Relaxed structures from a DFT study of these cases:
- off-center H on Si's site in NiSi (Pnma)
- interstitial H in NiSi (Pnma)
- off-center H on Ni's site in NiSi (Pnma)

They can include metastable forms and reference structures, such as a clean host or a free molecule. Learned potentials proposed many of the starting structures, and made any amorphous part.

A periodic cell (HNi95Si96), relaxed in r2SCAN:
192
Lattice="-10.2237 10.0283 0 10.2237 10.0283 0 0 -10.0283 -11.1466" pbc="T T T"
Si 6.01 -2.507 -10.805
Si 0.919 -5.85 -10.683
Si -4.197 -2.507 -10.684
Si 0.883 -2.507 -10.668
Si -9.301 0.839 -10.685
Si -4.206 0.842 -10.687
Si 0.919 0.835 -10.683
Si 6.022 0.828 -10.667
Si -4.201 4.186 -10.667
Si 0.922 4.175 -10.685
Si 6.018 4.172 -10.687
Si 0.925 7.521 -10.673
Ni -2.601 -4.189 -10.097
Ni 2.517 -4.166 -10.101
Ni -7.702 -0.829 -10.094
Ni -2.601 -0.825 -10.097
Ni 2.517 -0.848 -10.101
Ni 7.631 -0.842 -10.102
Ni -7.698 2.512 -10.094
Ni -2.596 2.506 -10.089
Ni 2.526 2.502 -10.094
Ni 7.628 2.508 -10.089
Ni 2.522 5.843 -10.094
Ni -2.593 5.856 -10.102
Ni -0.036 -7.522 -9.41
Ni -0.042 -4.189 -9.412
Ni 5.075 -0.863 -9.425
Ni -5.15 -0.833 -9.418
Ni -0.042 -0.825 -9.412
Ni -5.151 2.504 -9.411
Ni -0.036 2.508 -9.41
Ni 5.073 2.511 -9.411
Ni -0.037 5.846 -9.412
Ni 5.073 5.847 -9.418
Ni -5.148 5.878 -9.425
Ni -0.037 9.197 -9.412
Si -1.643 -5.855 -8.818
Si -1.634 -2.507 -8.844
Si 3.462 -2.507 -8.808
Si -6.751 0.838 -8.822
Si -1.643 0.841 -8.818
Si 3.485 0.818 -8.842
Si 8.58 0.832 -8.826
Si -6.739 4.196 -8.842
Si -1.643 4.182 -8.826
Si 3.472 4.176 -8.822
Si -1.641 7.521 -8.827
Si 3.465 7.521 -8.832
Si 1.638 -4.177 -7.898
Si -3.465 -0.831 -7.905
Si 1.638 -0.837 -7.898
Si -8.572 2.508 -7.899
Si -3.474 2.509 -7.893
Si 1.652 2.506 -7.899
Si 6.75 2.506 -7.893
Si 1.642 5.848 -7.896
Si 6.758 5.846 -7.905
Si -3.475 5.858 -7.909
Si -3.475 9.184 -7.909
Si 1.642 9.194 -7.896
Ni 0.042 -5.857 -7.305
Ni 0.038 -2.507 -7.306
Ni -5.073 0.828 -7.302
Ni 0.042 0.843 -7.305
Ni 5.149 0.834 -7.303
Ni -5.075 4.18 -7.303
Ni 0.039 4.174 -7.306
Ni 5.151 4.186 -7.302
Ni -5.071 7.521 -7.305
Ni 0.038 7.521 -7.307
Ni 5.155 7.521 -7.33
Ni 0.039 10.868 -7.306
Ni -2.488 -2.507 -6.653
Ni 2.591 -2.507 -6.621
Ni -2.518 0.836 -6.623
Ni 2.597 0.83 -6.634
Ni -7.626 4.184 -6.634
Ni -2.522 4.185 -6.631
Ni 2.596 4.181 -6.624
Ni 7.706 4.178 -6.623
Ni -2.515 7.521 -6.627
Ni 2.592 7.521 -6.628
Ni -2.522 10.857 -6.631
Ni 2.596 10.861 -6.624
Si -0.911 -4.185 -6.033
Si -0.911 -0.829 -6.033
Si 4.2 -0.836 -6.035
Si -6.028 2.505 -6.04
Si -0.919 2.509 -6.032
Si 4.196 2.509 -6.04
Si -0.916 5.848 -6.037
Si -6.023 5.85 -6.035
Si 4.196 5.861 -6.041
Si -0.916 9.195 -6.037
Si 4.196 9.181 -6.041
Si -0.919 12.534 -6.032
Si 6.066 7.521 -5.187
Si 0.912 -2.507 -5.104
Si -4.202 0.825 -5.108
Si 0.919 0.835 -5.109
Si -4.2 4.173 -5.104
Si 0.915 4.18 -5.107
Si 6.022 4.189 -5.108
Si -4.197 7.521 -5.111
Si 0.907 7.521 -5.112
Si -4.2 10.87 -5.104
Si 0.915 10.862 -5.107
Si 0.919 14.207 -5.109
Ni -2.598 -0.843 -4.51
Ni 2.519 -0.835 -4.519
Ni -2.6 2.502 -4.517
Ni 2.52 2.513 -4.517
Ni -7.705 5.849 -4.519
Ni -2.599 5.847 -4.519
Ni 2.524 5.868 -4.507
Ni 7.625 5.858 -4.51
Ni -2.599 9.195 -4.519
Ni 2.524 9.174 -4.507
Ni -2.6 12.541 -4.517
Ni 2.52 12.53 -4.517
Ni -0.044 -0.835 -3.835
Ni -5.157 2.488 -3.837
Ni -0.04 2.503 -3.838
Ni 5.067 2.527 -3.837
Ni -0.043 5.849 -3.84
Ni -5.15 5.852 -3.839
Ni 5.092 5.9 -3.84
Ni 5.092 9.142 -3.84
Ni -5.15 9.19 -3.839
Ni -0.043 9.193 -3.84
Ni -0.04 12.539 -3.838
Ni -0.044 15.877 -3.835
Si 3.474 0.839 -3.253
Si -6.749 4.176 -3.253
Si -1.649 4.173 -3.251
Si -1.646 7.521 -3.251
Si -1.649 10.87 -3.251
Si -1.648 0.835 -3.237
Si 3.478 4.198 -3.246
Si -6.754 7.521 -3.249
Si 3.371 7.521 -3.164
Si 8.574 7.521 -3.234
Si 3.478 10.845 -3.246
Si -1.648 14.208 -3.237
H 5.075 7.521 -3.143
Si -3.495 2.489 -2.317
Si 1.645 2.511 -2.324
Si -3.469 5.846 -2.321
Si 1.618 5.824 -2.307
Si 6.771 5.851 -2.275
Si -8.579 9.199 -2.32
Si -3.469 9.197 -2.321
Si 1.618 9.219 -2.307
Si 6.771 9.192 -2.275
Si 1.645 12.531 -2.324
Si -3.495 12.553 -2.317
Si 1.645 15.872 -2.32
Ni 0.047 0.841 -1.733
Ni -5.073 4.177 -1.734
Ni 0.031 4.17 -1.734
Ni 5.145 4.273 -1.718
Ni -5.072 7.521 -1.734
Ni 0.03 7.521 -1.727
Ni 5.145 10.77 -1.718
Ni -5.073 10.866 -1.734
Ni 0.031 10.872 -1.734
Ni 0.047 14.202 -1.733
Ni 0.046 17.55 -1.726
Ni -2.525 4.162 -1.055
Ni -7.629 7.521 -1.053
Ni -2.517 7.521 -1.053
Ni 2.551 7.521 -1.052
Ni 7.747 7.521 -1.059
Ni -7.617 10.878 -1.055
Ni -2.525 10.881 -1.055
Ni 2.607 14.193 -1.055
Ni 2.598 4.173 -1.048
Ni 2.598 10.87 -1.048
Ni 7.711 10.888 -1.037
Ni -2.512 14.183 -1.037
Si -0.907 2.508 -0.453
Si -6.026 5.85 -0.468
Si -0.926 5.838 -0.466
Si 4.197 5.972 -0.5
Si 4.197 9.071 -0.5
Si -6.026 9.193 -0.468
Si -0.926 9.204 -0.466
Si 9.326 9.203 -0.459
Si -0.907 12.535 -0.453
Si 4.212 12.505 -0.476
Si -6.011 12.565 -0.476
Si -0.898 15.868 -0.459
